First-principles data

MgSc₄Zr [P4/mmm] | DFT (PBEsol) | formation energy 0.01 eV per atom
Ta₃WMo₂ [P4/mmm], (110) surface plane, 9.0 Å film | r²SCAN+rVV10 | computed band gap 0.00 eV